DFT results

- single Si vacancy in the near-interface region of Si3N4 on (001)-oriented Si, 3.8 Å into the Si from interface 2, at a site bonded to 4 Si: DFT-HSE06 (remark: one site in one model; includes a wider rearrangement of the stack; this method missed its lab check) optical (vertical) transition level ε_opt(0→-1) above the valence band edge of Si 0.83 eV, E_relax after vertical transition (0 → -1) 0.15 eV, optical (vertical) transition level ε_opt(-1→0) above the valence band edge of Si 0.52 eV, E_relax after vertical transition (-1 → 0) 0.15 eV, offset ΔQ of the potential energy minima in the configuration coordinate diagram, 0/-1 1.4 amu^½ Å
- second transition state in the aqueous cleavage of the B-O bond of B(OH)2-OSi(OH)3 (a cluster model of borosilicate glass) by water (helped by ethylenediamine), 3 further explicit waters, etchant at 1 mol/L, associative path; at this point: 2 H transfers: B3LYP-D4/C-PCM distance between the central B and the leaving O 1.453 Å, magnitude of the unstable-mode frequency 1098 cm^-1
- β-trisilicon tetranitride, Mn at an interstitial site (Mn_i): r2SCAN with HSE06 band edges (remark: a lower state may be missing; less sure for a partly filled d or f shell; the host's gap may be too narrow) ε(2+/+) − Ev 2.79 eV, Ec − ε(2+/+) 2.98 eV, ε(+/0) − Ev 4.29 eV, Ec − ε(+/0) 1.48 eV, ε(0/2−) − Ev 5.08 eV, Ec − ε(0/2−) 0.69 eV
- a-Al2O3 with an OH site density of 7.2 sites/nm², full inhibitor layer of trimethoxy(phenyl)silane (bound by SiPh(OMe)3 + H* → SiC8H11O2* + CH4O), grafting density 2.7 molecules/nm², 1.11 nm² simulation cell: r2SCAN+rVV10 (remark: this method missed its lab check on layers' densities and losses; one patch of a glass that a learned potential made; sensitive to the site; the full layer is bonded otherwise than a lone molecule; the slab has a lower form) mean ΔEr per molecule -0.86 eV, adsorption reaction energy of the weakest-bound molecule in the layer (negative = exothermic) -0.73 eV
- bare W(110) surface, reaction [C4H7O]* + MoO2Cl2 → Cl* + [C4H7O]MoO2Cl* at a full inhibitor layer of butanal (bound by butanal → C4H7O* + ½ H2; 4.0 per nm²), surface cell area 1.48 nm², p = 10 Pa: transition-state theory on r2SCAN+rVV10 (remark: not checked against measurements; a higher saddle may lie on the way; the product can fall back, so it assumes a further step that takes 1 s; with estimated vibrations) common logarithm of the net per-site reaction rate in s⁻¹ at 250 °C, competition from other reactions ignored -0.8, common logarithm of the net per-site reaction rate in s⁻¹ at 400 °C, competition from other reactions ignored -3.2, common logarithm of the net per-site reaction rate in s⁻¹ at 550 °C, competition from other reactions ignored -5.2
- BPSG with an atomic ratio B:P:Si = 3:2:14 (modeled as Si28B6P4O75), reaction Si-O + H2 → Si-H + H-O of one molecule with one Si-O bond, one site chosen for a low-lying TS, d(Si–O) = 1.6 Å, ∠Si–O–Si = 149°, 4 O on the attacked Si, 2 Si on the leaving O: r2SCAN+rVV10 (remark: this method missed its lab check on reaction energies; the glass is a bond-switching model) change in Gibbs free energy on reaction at 1 bar per gaseous species and 25 °C 1.49 eV, change in Gibbs free energy on reaction at 1 bar per gaseous species and 400 °C 1.97 eV, change in Gibbs free energy on reaction at 1 bar per gaseous species and 900 °C 2.63 eV
- Al(CH3)2Br* dissociation to Al(CH3)2* + Br* on the (110) face of the γ phase of TiAl, Al-terminated: optB88-vdW//rev-vdW-DF2 (remark: this method puts whole depositions too far uphill) reaction energy at infinite separation of the adsorbed species 0.30 eV
- gaseous Ta(NtBu)F2, name: (tert-butylimido)difluorotantalum: ωB97X-D3(BJ) d(Ta–N) 1.754 Å, centre-to-ligand Ta–F distance 1.900 Å, bond angle ∠(F–Ta–F) 130 deg, angle subtended at Ta by F and N 115 deg
- CF3COOH-adsorbed hydroxylated m-ZrO2 (-111) surface, 4.5 bridging OH groups/nm², molecular adsorbate, areal density 0.75 nm⁻²: ωB97M-V//r2SCAN+rVV10 (remark: not checked against measurements; at best metastable, as a reacted form is lower in r2SCAN+rVV10; a bond of the surface opens) adsorption energy E_ads (negative = exothermic) -1.61 eV
- InGaZnO4 quenched into the amorphous state at 270 K ps⁻¹, O atom (bonded to 1 In and 2 Ga; 3.45 Å from the defect) at an O vacancy (charge 0; the missing O was bonded to 1 In, 1 Ga and 2 Zn; nearest metals Ga at 1.7 Å, In at 1.8 Å, Zn at 2.5 Å, Zn at 2.6 Å and Ga at 3.4 Å): HSE06 on r2SCAN geometries (remark: such values missed their lab check; a learned potential made the glass) ¹⁷O quadrupolar coupling constant C_Q 5.17 MHz
- hexagonal lanthanum(III) oxide, Cl on the O site (Cl_O), substitutional site 1a, first coordination shell 6 × La and 6 × O, average site-to-neighbour distance 2.94 Å: DFT-r2SCAN nearest-neighbor Cl-La distance (charge state +1) 2.92 Å, Δr(Cl) from the lattice site, q = +1 0.00 Å
- amorphous mixed oxide of indium, gallium and zinc in the atomic proportions 3:2:1, Ga atom (bonded to 5 O and 1 H; to 6 O without the defect; 1.98 Å from the defect) at an O vacancy holding one H (charge -1; as H on metal; the missing O was bonded to 3 In and 1 Ga; nearest metals Ga at 2.0 Å, In at 2.3 Å, In at 2.3 Å, In at 2.8 Å and Zn at 3.5 Å): HSE06 on r2SCAN geometries (remark: such values missed their lab check; a learned potential made the glass; it may ionize in a larger cell; metals trap two of the electrons, and in HSE06 such forms are almost never as stable as charge +1; includes a lasting rearrangement of the glass; the sign means little, as η is near 1) ⁷¹Ga QCC (C_Q) -12.2 MHz